formula & symmetry & method & m$_{h}$* (harmonic average over directions) [m₀] \\
\hline
InScO$_{3}$ & R-3c & SCAN & 0.814 \\
HgAlGaSe4 & I-4 & PBEsol+D3 & 0.290 \\
Bi$_{2}$InScO$_{6}$ & R3 & LDA & 2.918 \\
Al2NP & P-6m2 & rev-vdW-DF2 & 1.311 \\